Calculated properties

compound, space group, case, functional, remark, "surface binding energy per adsorbed N atom with respect to ½ N2 (negative if favourable, not ZPE-corrected) [eV]"
TaP, I41md, "free-standing 1.14 nm thick (001) film, 8 atomic layers, unlike faces with the top one Ta-terminated, with 9 N atoms/nm² adsorbed in an ordered layer on the top face", RPBE on rescaled r2SCAN geometries, not checked against measurements, -0.82